Calculated properties

Calculations on W segregant at the N-terminated Cu(111)/WC-type TaN(0001) coincidence interface (A = 0.66 nm² per solute, coincidence lattice of 4:3 surface meshes, azimuthal rotation 30°, TaN strained by -0.6% and -0.6%) with GGA-PBEsol (remark: the same calculation in r2SCAN missed its lab check; an idealized interface, with no sites tried inside the TaN; the two sides sheared, so it depends on the coverage; the fracture surfaces are metastable) yield a Rice-Wang change in the work of separation per solute atom (negative if embrittling) (solute on the TaN fracture surface) of -0.31 eV.

With r²SCAN, we obtain for Re in the symmetric tilt Σ3(112)/[11̄0] GB of fcc Cu (solute concentration at the boundary of 1 atom/0.63 nm²) (remark: only its sign was checked against measurements) a Rice-Wang change in the work of separation per solute atom (negative if embrittling) (solute left where the cleavage finds it) of 0.73 eV and a change in the work of separation per area (solute left where the cleavage finds it) of 0.19 J/m².

Calculations on Ru at the coincidence interface of Ir(111) with N-terminated wurtzite AlN(000-1) (one solute atom per 0.77 nm², matched at 4:3 surface cells, rotated by 30°, AlN strained by 1% and 1%) with RPBE (remark: the same calculation in r2SCAN missed its lab check; an idealized interface, with no sites tried inside the AlN; the fracture surfaces are metastable) yield a Rice-Wang change in the work of separation per solute atom (negative if embrittling) (solute on the Ir fracture surface) of -0.05 eV.

With r²SCAN, we obtain for interstitial F at the coincidence interface of Si-terminated NiSi2(111) with Si-terminated 3C-SiC(111) (one solute atom per 1.13 nm², matched at 9:13 surface cells, rotated by 13.9°, SiC strained by 2.9% and 2.9%) (remark: this method missed its lab check; an idealized interface, with no sites tried inside the SiC; the conductor would break within itself first; includes a transfer of charge that parted faces wouldn't have) a Rice-Wang change in the work of separation per solute atom (negative if embrittling) (solute on the SiC fracture surface) of -3.13 eV and a change in the work of separation per area (solute on the SiC fracture surface) of -0.44 J/m².

With RPBE, we obtain for Ni at the Σ11 (113)[11̄0] symmetric tilt grain boundary in bcc Mo (solute concentration at the boundary of 1 atom/0.99 nm²) (remark: only its sign in r2SCAN was checked against measurements) a Rice-Wang change in the work of separation per solute atom (negative if embrittling) (solute at its most stable site on either fracture surface) of -0.09 eV.

With GGA-PBEsol, we obtain for Mg_Si at the (113) twin boundary in C54 TiSi₂ (one impurity atom per 0.72 nm², a being the shortest cell edge and c the longest) (remark: not checked against measurements; the fracture surfaces are metastable) a Rice-Wang change in the work of separation per solute atom (negative if embrittling) (solute at its most stable site on either fracture surface) of -0.25 eV.

With RPBE, we obtain for Si at the Σ13 (510)[001] symmetric tilt grain boundary in bcc W (solute concentration at the boundary of 1 atom/0.77 nm²) (remark: only its sign in r2SCAN was checked against measurements) a Rice-Wang change in the work of separation per solute atom (negative if embrittling) (solute at its most stable site on either fracture surface) of -0.85 eV.

Calculations on Sb substituting for Si at the coincidence interface of Pnma NiSi(010) with two sheets of graphene (one solute atom per 1.13 nm², matched at 4:21 surface cells, rotated by 12.6°, graphene strained by 2.4% and 1%) with RPBE+D4 (remark: the same calculation in r2SCAN missed its lab check; an idealized interface, with no sites tried inside the graphene) yield a Rice-Wang change in the work of separation per solute atom (negative if embrittling) (solute on the NiSi fracture surface) of -0.01 eV.

Calculations on Mg substituting for Al at the Σ3 (111)[1-10] symmetric tilt grain boundary in CsCl-type RhAl (one solute atom per 0.61 nm²) with r²SCAN (remark: not checked against measurements; the fracture surfaces are metastable) yield a Rice-Wang change in the work of separation per solute atom (negative if embrittling) (solute at its most stable site on either fracture surface) of -0.46 eV, a change in the work of separation per area (solute at its most stable site on either fracture surface) of -0.12 J/m² and a free-surface segregation energy from a substitutional site in bulk RhAl (negative if bound) (solute at its most stable site on either fracture surface) of -0.36 eV.

Calculations on an atom of ruthenium in place of silicon at the coincidence boundary between the Si-terminated (111) face of CoSi₂ and (0001)-oriented β-Si₃N₄ (A = 0.49 nm² per solute, coincidence lattice of 4:1 surface meshes, azimuthal rotation 0°, Si₃N₄ strained by -1.2% and -1.2%) with GGA-PBEsol (remark: the same calculation in r2SCAN missed its lab check; an idealized interface, with no sites tried inside the Si3N4; depends on the coverage, as the cell is narrow; the fracture surfaces are metastable) yield a Rice-Wang change in the work of separation per solute atom (negative if embrittling) (solute on the CoSi2 fracture surface) of -0.39 eV.

With rev-vdW-DF2, we obtain for Cu-doped Rh(111)/bilayer graphene coincidence interface (a single solute atom per 0.81 nm², 13:16 in-plane cell ratio, misoriented by 13.9°, graphene strained -1.6%/-1.6%) (remark: the same calculation in r2SCAN missed its lab check; an idealized interface, with no sites tried inside the graphene) a Rice-Wang change in the work of separation per solute atom (negative if embrittling) (solute on the Rh fracture surface) of 0.00 eV.

Calculations on Mo segregant at the Ta-terminated Ir(111)/WC-type TaN(0001) coincidence interface (A = 1.02 nm² per solute, coincidence lattice of 16:13 surface meshes, azimuthal rotation 13.9°, TaN strained by 2.7% and 2.7%) with r²SCAN (remark: this method missed its lab check; an idealized interface, with no sites tried inside the TaN; the host has moments that may be an artifact; the conductor would break within itself first) yield a Rice-Wang change in the work of separation per solute atom (negative if embrittling) (solute on the TaN fracture surface) of 1.77 eV and a change in the work of separation per area (solute on the TaN fracture surface) of 0.28 J/m².